Calculated properties

Formula, Space group, Method, Lowest frequency by r2SCAN with dispersion forces among the optical phonons at the zone's centre and the waves that double the cell [cm⁻¹]
In2AsP, P-4m2, r2SCAN+rVV10, 45
Ag2S, Cmcm, r2SCAN+rVV10, 17
Ag2S3Te, Cc, r2SCAN+rVV10, 25